crystal & space group & case & theory & remark & result \\
\hline
isolated calcium adatom on an unsupported 2H-WSe2 monolayer & - & - & HSE & lacks dispersion, which matters here; such sites, shapes and spins missed their lab check & shortest Ca–Se interatomic distance at charge 0 3.06 Å; z(Ca) − z(outer atomic plane), charge state q = 0 2.40 Å; Bader charge of the Ca atom in charge state 0 0.83 e \\
α-GeSe & Pnma & Ca atom occupying a Ge lattice site & DD-RSH-CAM & - & distance between Ca and its nearest neighbor Se in the 0 charge state 2.88 Å; Ca off-site displacement, q = 0 0.48 Å \\